Calculated properties

Measurements on MgTiO3 (geikielite, R-3) find a band gap of 3.7 eV. We ran HSE on MgTiO3 (space group P-1, #2) and found that its calculated largest eigenvalue gap in the neighborhood of the Fermi level is 5.265 eV and its calculated energy of the lowest unoccupied state relative to the highest occupied state is 5.265 eV.